According to ωB97M-V/SMD//B3LYP-D4, the first transition state in the aqueous cleavage of the Si-N bond of Si(NH2)3-NHSiH3 (a cluster model of silicon nitride) by F⁻ with NH4⁺ (3 further explicit waters, etchant at 1 mol/L, its parts already together, associative path; at this point: Si-F forms) has a Si-N WBO (bond to leaving group) of 0.76, a central Si atomic charge (IAO) of 1.74 e, an IAO-derived partial atomic charge on the N being displaced of -1.19 e and a Wiberg bond order of the Si–F bond being formed of 0.16. At the ωB97M-V/SMD//B3LYP-D4 level, the first transition state in the aqueous cleavage of the Si-N bond of Si(NH2)3-NH2 (a cluster model of silicon nitride) by acid hydrolysis with H3O⁺ (3 further explicit waters, etchant at 1 mol/L, associative path; at this point: Si-O forms) shows a Si-N WBO (bond to leaving group) of 0.49, a central Si atomic charge (IAO) of 1.76 e, an IAO-derived partial atomic charge on the N being displaced of -0.77 e and a Wiberg bond order of the Si–O bond being formed of 0.17. According to ωB97M-V/SMD//B3LYP-D4, the third transition state in the aqueous cleavage of the Si-N bond of Si(NH2)3-N(SiH3)2 (a cluster model of silicon nitride) by HF2⁻ with NH4⁺ (3 further explicit waters, etchant at 1 mol/L, its parts already together, associative path; at this point: Si-F forms) has a Si-N WBO (bond to leaving group) of 0.66, a central Si atomic charge (IAO) of 1.76 e, an IAO-derived partial atomic charge on the N being displaced of -1.33 e and a Wiberg bond order of the Si–F bond being formed of 0.14. At the ωB97M-V/SMD//B3LYP-D4 level, the second intermediate species in Si–N bond rupture through attack of OH⁻ on Si(NH2)(OH)2-N(SiH3)2 (a molecular model of silicon nitride) in aqueous medium (3 further explicit waters, etchant at 1 mol/L, associative path; at this point: adduct) shows a Si-N WBO (bond to leaving group) of 0.62, a central Si atomic charge (IAO) of 1.81 e and an IAO-derived partial atomic charge on the N being displaced of -1.35 e. According to ωB97M-V/SMD//B3LYP-D4, the second intermediate in the aqueous cleavage of the Si-N bond of Si(OH)2-NH in the ring Si(OH)2NH(SiH2NH)3 (a cluster model of silicon nitride) by OH⁻ (3 further explicit waters, etchant at 1 mol/L, associative path; at this point: adduct) has a Si-N WBO (bond to leaving group) of 0.36, a central Si atomic charge (IAO) of 1.80 e and an IAO-derived partial atomic charge on the N being displaced of -0.96 e. At the ωB97M-V/SMD//B3LYP-D4 level, the seventh intermediate in the aqueous cleavage of the Si-N bond of Si(NH2)3-NHSi(OH)3 (a cluster model of silicon nitride) by water (helped by H3PO4) (3 further explicit waters, etchant at 1 mol/L, associative path; at this point: adduct) shows a Si-N WBO (bond to leaving group) of 0.72, a central Si atomic charge (IAO) of 1.74 e, an IAO-derived partial atomic charge on the N being displaced of -1.22 e and a Wiberg bond order of the new Si–O bond of 0.68. At the ωB97M-V/SMD//B3LYP-D4 level, the third transition state in the aqueous cleavage of the Si-N bond of Si(OSiH3)2(OH)-NHSiH3 (a cluster model of silicon oxynitride) by OH⁻ (3 further explicit waters, etchant at 1 mol/L, associative path; at this point: Si-N breaks and H transfer) shows a Si-N WBO (bond to leaving group) of 0.34, a central Si atomic charge (IAO) of 1.83 e and an IAO-derived partial atomic charge on the N being displaced of -0.95 e. According to ωB97M-V/SMD//B3LYP-D4, the second intermediate in the aqueous cleavage of the Si-N bond of SiF3-NHSiH3 (a cluster model of silicon nitride) by HF with HCl (3 further explicit waters, etchant at 1 mol/L, its parts already together, associative path; at this point: adduct) has a Si-N WBO (bond to leaving group) of 0.47, a central Si atomic charge (IAO) of 2.06 e and an IAO-derived partial atomic charge on the N being displaced of -0.95 e.